First-principles data

r2SCAN molecular dynamics run on m-HfO2(-111) (bare, then O exchanged for 2 Br, 0.8/nm²), recoil ejection of HfBr2 from the surface, HfBr2 with its shared ligands kicked outward normal to the surface, its Hf bonded to 5 surface O atoms and its Br atoms making 3 bonds to surface Hf, Hf 1.98 Å under the uppermost atom, 1.31 nm², 0 K (remark: not checked against measurements) finished: outward kinetic energy left to the HfBr2O once it has escaped (estimated after a recoil of 18.18 eV) = 0.58 eV, outward kinetic energy left to the HfBr2O once it has escaped (estimated after a recoil of 19.62 eV) = 1.81 eV, outward kinetic energy left to the HfBr2O once it has escaped (estimated after a recoil of 27.57 eV) = 8.50 eV